Computed values

formula, system, theory, remark, rms deviation of per-atom initial-state Ga 1s shifts from their mean [eV], minimum initial-state Ga 1s binding energy shift relative to the mean [eV], highest initial-state Ga 1s core-level shift (CLS) with respect to the atoms' mean binding energy [eV]
"In-Ga-Zn oxide (amorphous, 1:2:1 metal atomic ratio)", "36 Ga atoms, defect-free, melt-quenched sample 2", r2SCAN, not checked against measurements; a learned potential made the glass, 0.19, -0.33, 0.32
amorphous InGaZnO4 with a low mass density of 5.53 g cm⁻³, "24 Ga atoms, defect-free, melt-quenched sample 5", r2SCAN, not checked against measurements; a learned potential made the glass, 0.27, -0.54, 0.54